According to r2SCAN with HSE06's shift, amorphous Ti40Hf35Al25 oxide (remark: a learned potential made the glass) has a theoretical E<sub>g</sub> (Tauc) of 4.27 eV and an index of refraction (n) for 633 nm light of 2.115.
At the r2SCAN with HSE06's shift level, amorphous silicon boron oxynitride (B/(Si+B) = 0.24, N/(N+O) = 0.12) (remark: a learned potential made the glass) shows a theoretical E<sub>g</sub> (Tauc) of 6.19 eV and an index of refraction (n) for 633 nm light of 1.504.
According to r2SCAN with HSE06's shift, a-La<sub>0.71</sub>Al<sub>0.2</sub>Si<sub>0.09</sub>O<sub>1.55</sub> (remark: a learned potential made the glass) has a theoretical E<sub>g</sub> (Tauc) of 5.42 eV and an index of refraction (n) for 633 nm light of 1.963.
At the r2SCAN with HSE06's shift level, a-Sn<sub>0.53</sub>In<sub>0.2</sub>W<sub>0.18</sub>Al<sub>0.09</sub>O<sub>2.04</sub> (remark: a learned potential made the glass) shows a theoretical E<sub>g</sub> (Tauc) of 3.40 eV and an index of refraction (n) for 633 nm light of 2.064.